monoclinic GeN4SiZn2 (#4) was studied in DFT (r2SCAN), where its Zn 3d electron count per atom (filled states) equals 10, its centre of gravity of the occupied Zn 3d states with respect to the top of the valence band equals -5.01 eV, its Ge 4s electron count per atom (filled states) equals 0.9, its centre of gravity of the occupied Ge 4s states with respect to the top of the valence band equals -10.38 eV, its Ge 4p electron count per atom (filled states) equals 1.2 and its centre of gravity of the occupied Ge 4p states with respect to the top of the valence band equals -4.41 eV.
PdGa4Al (I4/mcm) was studied in DFT (r2SCAN), where its Al 3p electron count per atom (filled states) equals 1.9 and its centroid of the occupied Al 3p PDOS (EF = 0) equals -4.68 eV.